DFT results

rev-vdW-DF2//r2SCAN+rVV10 gives the reaction Ru(tmm)(CO)3 → Ru(CO)3* + tmm* (Ru(tmm)(CO)3 = tricarbonyl(trimethylenemethane)ruthenium) on disordered RuO2 layer on Ru(0001), with 3.8 OH per nm² (a model of ruthenium's native oxide) (1.57 nm² cell) (remark: r2SCAN+rVV10 missed its lab check on barriers; its electronic state is in doubt; one patch of a glass that a learned potential made) a ΔETS (vs. separated reactants) of 1.17 eV. r2SCAN+rVV10//rev-vdW-DF2 gives the elementary step SiH2Cl* → SiH2* + Cl* over the silicon-terminated (021) facet of C49-phase TiSi2 (axis convention a < c < b) (remark: the same calculation in rev-vdW-DF2 missed its lab check) a forward activation barrier from the adsorbed reactant of 0.63 eV.